First-principles data

r2SCAN molecular dynamics predicts that one impact of a neutral 25 eV H atom on β-Si3N4(0001), bare and reconstructed (incident along the normal, aimed at a point 0.1 Å from the highest Si atom, on a line that passes 0.10 Å from Si 0.6 Å below the top and 1.66 Å from N at the top, slab at 0 K, depths below the host's highest atom, negative above it) (remark: the pseudopotentials make the closest collision's repulsion too low; one trajectory, not a mean) has an E_kin of the slab at 0.1 fs of 0.00 eV, an E_kin of the slab at 1 fs of 0.00 eV, an E_kin of the slab at 1.9 fs of 0.00 eV, an E_kin of the slab at 2.9 fs of 0.00 eV, an E_kin of the slab at 4 fs of 0.69 eV and an E_kin of the slab at 4.6 fs of 2.03 eV.